DFT results

DFT-HSE06 gives host Zn-O bond close to the interface of an amorphous Al2O3 film on amorphous InGaZn4O7 (0.2 Å into the amorphous Al2O3 from interface 1, total charge 0, reaction: among the atoms of Zn-O + HF, a step that breaks Zn-O, O-H, O-Al, Al-O, Al-O, Al-O, Al-O and F-H and forms Ga-O, O-Al, O-Al, O-Al, Al-O, Al-F, Al-O, Al-O, Al-O, Al-F, Al-O and O-H) (remark: one path at one site in one model; an end point may not be fully relaxed; may include a change elsewhere in the stack; the products have a lower arrangement; not checked against measurements) an E_FS relative to neutral site + HF(g) of -0.13 eV.

DFT-r2SCAN predicts that an O vacancy near the interface of GeO2 on Ge(001) (0.6 Å into the amorphous GeO2 from interface 1, total charge 0, reaction: Ge-Ge + HF → Ge-F + H-Ge) (remark: one path at one site in one model; the bonds that change differ from those named; may include a change elsewhere in the stack; the products have a lower arrangement; not checked against measurements) has an E_FS relative to neutral site + HF(g) of -1.14 eV.

RPBE gives a regular silicon-silicon bond near the interface of SiO2 on Si0.5Ge0.5(001) biaxially strained to match silicon (1.6 Å into the Si0.5Ge0.5 from interface 1, total charge 0, reaction: Si-Si + HF → Si-F + H-Si) (remark: one path at one site in one model; the products have a lower arrangement; not checked against measurements) an E_FS relative to neutral site + HF(g) of 0.60 eV.